We ran r²SCAN+rVV10 on the reaction Si-O + H2 → Si-H + H-O of one molecule with one Si-O bond in SiO2 (amorphous, densified) (in the pre-reactive complex for attack at Si in 4-fold O coordination, at a typical 1.62 Å bond to a leaving O that links 2 Si at an angle of 137°) (remark: the glass is a bond-switching model) and found that its Si–O distance for the scissile bond (attacked to departing atom) is 1.62 angstrom, its separation between the Si under attack and the incoming molecule's attacking H is 2.84 angstrom, its attacking hydrogen–transferred hydrogen separation is 0.74 angstrom and its distance d(O–H) between the leaving and transferred atoms is 2.54 angstrom.

When the reaction Si-O + HCl → Si-Cl + H-O of one molecule with one Si-O bond in amorphous SiOCN with 11% H (modelled as Si40O40N18C10H14) (at one 1.66 Å bond picked as typical, with the attacked Si bonded to 2 O, 1 N and 1 C, and the leaving O to 2 Si at an angle of 120° to the bond, with the molecule beside it, before it reacts) is calculated with r²SCAN+rVV10 (remark: the glass is a bond-switching model), the Si–O distance for the scissile bond (attacked to departing atom) is 1.68 angstrom, the distance from the molecule-derived Cl to the attacked Si site is 3.84 angstrom, the distance between the attacking molecule's chlorine and the transferring hydrogen is 1.31 angstrom and the distance d(O–H) between the leaving and transferred atoms is 1.73 angstrom.